DFT results

amorphous In-Zn oxide (In:Zn = 5:1), O atom (bonded to 2 In and 1 Zn; to 3 In and 1 Zn without the defect; 3.68 Å from the defect) at interstitial H (charge +1; as a hydroxyl; nearest metals Zn at 2.5 Å, Zn at 2.5 Å, In at 2.7 Å, In at 2.7 Å and In at 2.8 Å) by r²SCAN (remark: not checked against measurements; a learned potential made the glass; without the cell's charged background, about 0.2 eV higher per unit of positive charge; with the core hole its sign may differ) -> initial-state O 1s core-level binding energy shift relative to the O average in the defect-free film -0.05 eV, defect-induced initial-state shift in the O 1s binding energy of the same atom -0.03 eV
amorphous ternary oxide containing indium and gallium in a mole ratio of 1 to 1, O atom (bonded to 2 In and 1 Ga; 3.95 Å from the defect) at an O vacancy holding one H (charge -1; as H on metal; the missing O was bonded to 1 In and 2 Ga; nearest metals Ga at 2.0 Å, Ga at 2.2 Å, In at 2.3 Å, In at 2.8 Å and In at 3.5 Å) by r²SCAN (remark: not checked against measurements; a learned potential made the glass; metals trap two of the electrons, and in HSE06 such forms are almost never as stable as charge +1; includes a lasting rearrangement of the glass; without the cell's charged background, about 0.2 eV higher per unit of positive charge; with the core hole its sign may differ) -> initial-state O 1s core-level binding energy shift relative to the O average in the defect-free film 0.01 eV, defect-induced initial-state shift in the O 1s binding energy of the same atom 0.18 eV
reduced-density amorphous InGaZnO4 (ρ = 4.75 g cm⁻³), O atom (bonded to 2 In and 1 Ga; 3.06 Å from the defect) at an O vacancy holding one H (charge +1; as H on metal; the missing O was bonded to 2 In and 1 Ga; nearest metals Ga at 1.7 Å, In at 2.2 Å, In at 2.3 Å, Ga at 3.0 Å and Zn at 3.1 Å) by r²SCAN (remark: not checked against measurements; a learned potential made the glass; without the cell's charged background, about 0.2 eV higher per unit of positive charge; with the core hole its sign may differ) -> initial-state O 1s core-level binding energy shift relative to the O average in the defect-free film -0.14 eV, defect-induced initial-state shift in the O 1s binding energy of the same atom 0.17 eV
amorphous ternary oxide containing gallium and zinc in a mole ratio of 1 to 2, O atom (bonded to 4 Zn; 2.99 Å from the defect) at an O vacancy holding two H (charge 0; as two H on metals; the missing O was bonded to 1 Ga and 3 Zn; nearest metals Ga at 1.8 Å, Zn at 2.1 Å, Zn at 2.2 Å, Zn at 3.1 Å and Zn at 3.2 Å) by r²SCAN (remark: not checked against measurements; a learned potential made the glass; includes a lasting rearrangement of the glass; with the core hole its sign may differ) -> initial-state O 1s core-level binding energy shift relative to the O average in the defect-free film -0.38 eV, defect-induced initial-state shift in the O 1s binding energy of the same atom -0.07 eV
amorphous ternary oxide containing indium and zinc in a mole ratio of 2 to 1, O atom (bonded to 1 In and 3 Zn; to 2 In and 2 Zn without the defect; 3.23 Å from the defect) at interstitial H (charge -1; as H on metal; nearest metals Zn at 1.7 Å, In at 1.9 Å, Zn at 2.8 Å, Zn at 3.0 Å and Zn at 3.4 Å) by r²SCAN (remark: not checked against measurements; a learned potential made the glass; usually not the lowest form at this charge; includes a lasting rearrangement of the glass; without the cell's charged background, about 0.2 eV higher per unit of positive charge; with the core hole its sign may differ) -> initial-state O 1s core-level binding energy shift relative to the O average in the defect-free film 0.03 eV, defect-induced initial-state shift in the O 1s binding energy of the same atom 0.08 eV
amorphous ternary oxide containing gallium and zinc in a mole ratio of 5 to 1, O atom (bonded to 3 Ga; 2.92 Å from the defect) at an O vacancy with one H 2.1 Å away (charge -1; as H on metal; the missing O was bonded to 3 Ga; the metals nearest to the vacant site are Ga at 1.5 Å, Ga at 1.7 Å, Ga at 2.5 Å, Ga at 3.5 Å and Zn at 3.5 Å) by r²SCAN (remark: not checked against measurements; a learned potential made the glass; metals trap two of the electrons; without the cell's charged background, about 0.2 eV higher per unit of positive charge; with the core hole its sign may differ) -> initial-state O 1s core-level binding energy shift relative to the O average in the defect-free film -0.24 eV, defect-induced initial-state shift in the O 1s binding energy of the same atom -0.21 eV
non-crystalline In–Ga–Zn oxide with [In]:[Ga]:[Zn] = 2:3:1, O atom (neighbours Ga at 1.88 Å (which has 4 O), Zn at 2.09 Å (4 O), In at 2.21 Å (5 O), Ga at 2.23 Å (5 O); 2.1 Å from the defect) at an O vacancy (charge +2; the missing O was bonded to 1 In and 2 Ga; nearest metals In at 2.0 Å, Ga at 2.3 Å, Ga at 2.5 Å, Ga at 3.5 Å and Ga at 3.7 Å) by r²SCAN (remark: not checked against measurements; a learned potential made the glass; includes a lasting rearrangement of the glass; without the cell's charged background, about 0.2 eV higher per unit of positive charge; with the core hole its sign may differ) -> initial-state O 1s core-level binding energy shift relative to the O average in the defect-free film 1.48 eV, defect-induced initial-state shift in the O 1s binding energy of the same atom 0.39 eV
non-crystalline In–Ga–Zn oxide with [In]:[Ga]:[Zn] = 2:1:1, O atom (bonded to 3 In; to 4 In without the defect; 3.32 Å from the defect) at an O vacancy holding two H (charge 0; as two H on metals; the missing O was bonded to 1 In, 2 Ga and 1 Zn; nearest metals Ga at 1.7 Å, Zn at 1.8 Å, In at 2.2 Å, Ga at 3.1 Å and In at 3.7 Å) by r²SCAN (remark: not checked against measurements; a learned potential made the glass; with the core hole its sign may differ) -> initial-state O 1s core-level binding energy shift relative to the O average in the defect-free film -0.04 eV, defect-induced initial-state shift in the O 1s binding energy of the same atom -0.30 eV